With r²SCAN+rVV10//rev-vdW-DF2, we obtain for solid Co(phen)(acac)2 (molecular crystal, space group Pbcn, 4 formula units per primitive cell) (remark: the same calculation in rev-vdW-DF2 missed its lab check on differences between like compounds) a static sublimation energy (no vibrations) of 192.1 kJ/mol and a sublimation enthalpy at 298 K (estimated as the static energy minus 2RT) of 187.1 kJ/mol.

With rev-vdW-DF2, we obtain for solid Zr(C17H29)(C7H7) (C17H29 has SMILES CC(C)(C)c1cc(C(C)(C)C)[c-](C(C)(C)C)c1, C7H7 has SMILES C1=CC=C[CH-]C=C1) (molecular crystal, SG P21/c, 4 f.u./primitive cell) (remark: this method missed its lab check on differences between like compounds; this functional's sublimation energies depend on the pseudopotentials) a static sublimation energy (no vibrations) of 133.1 kJ/mol, a sublimation enthalpy at 298 K (estimated as the static energy minus 2RT) of 128.1 kJ/mol, an energy to separate the crystal into unrelaxed molecules of 137.8 kJ/mol and an energy change of a free molecule on relaxing from its shape in the crystal of -4.7 kJ/mol.

With PBE0-D4//rev-vdW-DF2, we obtain for solid Y(C14H26NO2)3 (C14H26NO2 has SMILES COCCN=C(C=C([O-])C(C)(C)C)C(C)(C)C) (molecular crystal, P21/c symmetry, primitive-cell Z = 4, hypothetical structure with the Er analogue as template) (remark: the same calculation in rev-vdW-DF2 missed its lab check on differences between like compounds) a static sublimation energy (no vibrations) of 151.1 kJ/mol, a sublimation enthalpy at 298 K (estimated as the static energy minus 2RT) of 146.1 kJ/mol and a D4 dispersion part of the static sublimation energy of 187.0 kJ/mol.

Calculations on the sublimation 1/2 Al2(C17H32N3)2(OMe)2(Me)2(s) → AlC19H38N3O(g) (C17H32N3 has SMILES CCN(CC)C(=NC1CCCCC1)[N-]C1CCCCC1) (molecular crystal, SG C2/c, 2 f.u./primitive cell) with PBE0-D4//rev-vdW-DF2 (remark: the same calculation in rev-vdW-DF2 missed its lab check on differences between like compounds) yield a static sublimation energy (no vibrations) of 160.0 kJ/mol and a sublimation enthalpy at 298 K of 156.4 kJ/mol.

Calculations on solid BiRh(O2CCF3)4 (molecular crystal, space group Pna21, 4 formula units per primitive cell) with r²SCAN-D4//rev-vdW-DF2 (remark: the same calculation in rev-vdW-DF2 missed its lab check on differences between like compounds) yield a static sublimation energy (no vibrations) of 151.7 kJ/mol, a sublimation enthalpy at 298 K (estimated as the static energy minus 2RT) of 146.7 kJ/mol and a D4 dispersion part of the static sublimation energy of 78.6 kJ/mol.

Calculations on solid Gd(bipy)(hfac)3 (molecular crystal, space group P-1, 4 formula units per primitive cell, hypothetical packing copied from the Tb analogue, an ordered model of a disordered crystal) with rev-vdW-DF2 (remark: this method missed its lab check on differences between like compounds; this functional's sublimation energies depend on the pseudopotentials) yield a static sublimation energy (no vibrations) of 166.8 kJ/mol, a sublimation enthalpy at 298 K (estimated as the static energy minus 2RT) of 161.8 kJ/mol, an energy to separate the crystal into unrelaxed molecules of 183.1 kJ/mol and an energy change of a free molecule on relaxing from its shape in the crystal of -16.3 kJ/mol.

With PBE0-D4//rev-vdW-DF2, we obtain for the sublimation 1/2 Ga2(tBu)4(CH5N2)2(s) → GaC9H23N2(g) (CH5N2 has SMILES C[N-]N) (disordered molecular solid treated as ordered, P21/c symmetry, primitive cell of 2 formula units, packing assumed from the corresponding aluminum compound) (remark: the same calculation in rev-vdW-DF2 missed its lab check on differences between like compounds) a static sublimation energy (no vibrations) of 139.3 kJ/mol and a sublimation enthalpy at 298 K of 135.5 kJ/mol.

Calculations on Os3(CO)10ClH(s) (molecular crystal, SG P-1, 2 f.u./primitive cell) with r²SCAN+rVV10//rev-vdW-DF2 (remark: the same calculation in rev-vdW-DF2 missed its lab check on differences between like compounds) yield a static sublimation energy (no vibrations) of 119.6 kJ/mol and a sublimation enthalpy at 298 K of 115.0 kJ/mol.

Calculations on the sublimation 1/2 In2(C5H9O2)2(C4H9)4(s) → InC13H27O2(g) (C5H9O2 has SMILES [O-]CC1CCCO1, C4H9 has SMILES [CH2-]C(C)C) (molecular lattice, sp. gr. P-1, primitive-cell Z = 1, hypothetical packing borrowed from the Al congener) with PBE0-D4//rev-vdW-DF2 (remark: the same calculation in rev-vdW-DF2 missed its lab check on differences between like compounds) yield a static sublimation energy (no vibrations) of 155.8 kJ/mol and a sublimation enthalpy at 298 K of 151.1 kJ/mol.

With r²SCAN-D4//rev-vdW-DF2, we obtain for the sublimation Ti2(dmap)2(OiPr)6(s) → Ti2(dmap)2(OiPr)6(g) (disordered molecular solid treated as ordered, P-1 symmetry, primitive cell of 2 formula units, packing assumed from the corresponding zirconium compound) (remark: the same calculation in rev-vdW-DF2 missed its lab check on differences between like compounds; the molecule's bonding changes as it leaves the crystal) a static sublimation energy (no vibrations) of 119.8 kJ/mol, a sublimation enthalpy at 298 K (estimated as the static energy minus 2RT) of 114.9 kJ/mol and a D4 dispersion part of the static sublimation energy of 108.5 kJ/mol.

With r²SCAN-D4//rev-vdW-DF2, we obtain for solid Cu4Ni2(dmae)4(acac)2(OH)2Cl4 (molecular crystal, SG P21/c, 2 f.u./primitive cell) (remark: the same calculation in rev-vdW-DF2 missed its lab check on differences between like compounds; the crystal's electronic state is unsure) a static sublimation energy (no vibrations) of 228.6 kJ/mol, a sublimation enthalpy at 298 K (estimated as the static energy minus 2RT) of 223.7 kJ/mol and a D4 dispersion part of the static sublimation energy of 126.9 kJ/mol.

With r²SCAN-D4//rev-vdW-DF2, we obtain for solid Sr(C17H29)2(thf) (C17H29 has SMILES CC(C)(C)c1cc(C(C)(C)C)[c-](C(C)(C)C)c1) (molecular crystal, P21/c symmetry, primitive-cell Z = 4, hypothetical structure with the Ba analogue as template) (remark: the same calculation in rev-vdW-DF2 missed its lab check on differences between like compounds) a static sublimation energy (no vibrations) of 145.5 kJ/mol, a sublimation enthalpy at 298 K (estimated as the static energy minus 2RT) of 140.6 kJ/mol and a D4 dispersion part of the static sublimation energy of 107.0 kJ/mol.

With r²SCAN-D4//rev-vdW-DF2, we obtain for solid Fe(C11H19Si)2 (C11H19Si has SMILES CC1(C)C=C[C-]([Si](C)(C)C)C=C1) (molecular crystal, SG P21/c, 8 f.u./primitive cell) (remark: the same calculation in rev-vdW-DF2 missed its lab check on differences between like compounds) a static sublimation energy (no vibrations) of 109.0 kJ/mol, a sublimation enthalpy at 298 K (estimated as the static energy minus 2RT) of 104.0 kJ/mol and a D4 dispersion part of the static sublimation energy of 84.9 kJ/mol.

Calculations on solid Li(C12H25Si2)(tmeda) (C12H25Si2 has SMILES C[Si](C)(C)C1=C[C-]([Si](C)(C)C)CCC1) (molecular crystal, space group Pna21, 4 formula units per primitive cell, an ordered model of a disordered crystal) with PBE0-D4//rev-vdW-DF2 (remark: the same calculation in rev-vdW-DF2 missed its lab check on differences between like compounds) yield a static sublimation energy (no vibrations) of 107.9 kJ/mol, a sublimation enthalpy at 298 K (estimated as the static energy minus 2RT) of 102.9 kJ/mol and a D4 dispersion part of the static sublimation energy of 120.6 kJ/mol.

Calculations on solid Eu(C2H12B2N)3(thf) (C2H12B2N has SMILES [BH3-][N+]([BH3-])(C)C) (molecular crystal, space group Pca21, 8 formula units per primitive cell, an ordered model of a disordered crystal) with rev-vdW-DF2 (remark: this method missed its lab check on differences between like compounds; this functional's sublimation energies depend on the pseudopotentials) yield a static sublimation energy (no vibrations) of 142.3 kJ/mol, a sublimation enthalpy at 298 K (estimated as the static energy minus 2RT) of 137.3 kJ/mol, an energy to separate the crystal into unrelaxed molecules of 148.3 kJ/mol and an energy change of a free molecule on relaxing from its shape in the crystal of -6.0 kJ/mol.

Calculations on the sublimation 1/2 Yb2(dme)2(C3HF6O)6(s) → YbC13F18H13O5(g) (C3HF6O has SMILES [O-]C(C(F)(F)F)C(F)(F)F) (molecular crystal, P21/c, Z = 2 (primitive cell), ordered model of the disordered structure) with r²SCAN+rVV10//rev-vdW-DF2 (remark: the same calculation in rev-vdW-DF2 missed its lab check on differences between like compounds) yield a static sublimation energy (no vibrations) of 215.7 kJ/mol and a sublimation enthalpy at 298 K (estimated as the static energy minus 2RT) of 210.8 kJ/mol.

With PBE0-D4//rev-vdW-DF2, we obtain for solid Os(C11H18)(cod) (C11H18 has SMILES C=C(CC(C)=C([CH2-])C)[C-](C)C) (molecular crystal, P21/c symmetry, primitive-cell Z = 4, hypothetical structure with the Ru analogue as template) (remark: the same calculation in rev-vdW-DF2 missed its lab check on differences between like compounds) a static sublimation energy (no vibrations) of 104.5 kJ/mol, a sublimation enthalpy at 298 K (estimated as the static energy minus 2RT) of 99.5 kJ/mol and a D4 dispersion part of the static sublimation energy of 121.6 kJ/mol.

Calculations on solid Nd(C5H4SiMe3)3 (C5H4SiMe3 has SMILES C[Si](C)(C)c1cc[cH-]c1) (molecular crystal, space group Pbca, 8 formula units per primitive cell) with PBE0-D4//rev-vdW-DF2 (remark: the same calculation in rev-vdW-DF2 missed its lab check on differences between like compounds) yield a static sublimation energy (no vibrations) of 132.8 kJ/mol, a sublimation enthalpy at 298 K (estimated as the static energy minus 2RT) of 127.9 kJ/mol and a D4 dispersion part of the static sublimation energy of 150.4 kJ/mol.

Calculations on solid Ta(C5H15N2Si)2(NHtBu)(NtBu) (C5H15N2Si has SMILES CN(C)[N-][Si](C)(C)C) (disordered molecular solid treated as ordered, P21/c symmetry, primitive cell of 4 formula units, packing assumed from the corresponding niobium compound) with PBE0-D4//rev-vdW-DF2 (remark: the same calculation in rev-vdW-DF2 missed its lab check on differences between like compounds) yield a static sublimation energy (no vibrations) of 109.8 kJ/mol, a sublimation enthalpy at 298 K (estimated as the static energy minus 2RT) of 104.9 kJ/mol and a D4 dispersion part of the static sublimation energy of 131.5 kJ/mol.

Calculations on solid Cr(C11H10)(CO)3 (C11H10 has SMILES C1=CC2CC1c1ccccc12) (molecular crystal, P n a 2₁, 4 formula units in the unit cell) with r²SCAN+rVV10//rev-vdW-DF2 (remark: the same calculation in rev-vdW-DF2 missed its lab check on differences between like compounds) yield a static sublimation energy (no vibrations) of 122.6 kJ/mol and a sublimation enthalpy at 298 K of 116.6 kJ/mol.

With PBE0-D4//rev-vdW-DF2, we obtain for solid Y(C5H4SiMe3)3 (C5H4SiMe3 has SMILES C[Si](C)(C)c1cc[cH-]c1) (8-formula-unit primitive cell of the Pbca molecular solid) (remark: the same calculation in rev-vdW-DF2 missed its lab check on differences between like compounds) a static sublimation energy (no vibrations) of 133.0 kJ/mol, a sublimation enthalpy at 298 K (estimated as the static energy minus 2RT) of 128.0 kJ/mol and a D4 dispersion part of the static sublimation energy of 154.6 kJ/mol.

With r²SCAN+rVV10//rev-vdW-DF2, we obtain for solid Al(hfac)(Me)2 (disordered molecular solid treated as ordered, I41/a symmetry, primitive cell of 8 formula units, packing assumed from the corresponding indium compound) (remark: the same calculation in rev-vdW-DF2 missed its lab check on differences between like compounds) a static sublimation energy (no vibrations) of 74.1 kJ/mol and a sublimation enthalpy at 298 K (estimated as the static energy minus 2RT) of 69.2 kJ/mol.

Calculations on solid Cr(C7H5F3)(C7H5N) (C7H5F3 has SMILES FC(F)(F)c1ccccc1, C7H5N has SMILES N#Cc1ccccc1) (molecular crystal, SG P21/c, 4 f.u./primitive cell) with rev-vdW-DF2 (remark: this method missed its lab check on differences between like compounds; this functional's sublimation energies depend on the pseudopotentials) yield a static sublimation energy (no vibrations) of 113.8 kJ/mol, a sublimation enthalpy at 298 K of 108.4 kJ/mol, an energy to separate the crystal into unrelaxed molecules of 118.9 kJ/mol and an energy change of a free molecule on relaxing from its shape in the crystal of -5.1 kJ/mol.

With rev-vdW-DF2, we obtain for solid C12H36AsClN2Si4 (SMILES C[Si](C)(C)N([As](Cl)N([Si](C)(C)C)[Si](C)(C)C)[Si](C)(C)C) (8-formula-unit primitive cell of the Pbca molecular solid) (remark: this method missed its lab check on differences between like compounds; this functional's sublimation energies depend on the pseudopotentials) a static sublimation energy (no vibrations) of 123.2 kJ/mol, a sublimation enthalpy at 298 K (estimated as the static energy minus 2RT) of 118.2 kJ/mol, an energy to separate the crystal into unrelaxed molecules of 130.2 kJ/mol and an energy change of a free molecule on relaxing from its shape in the crystal of -7.1 kJ/mol.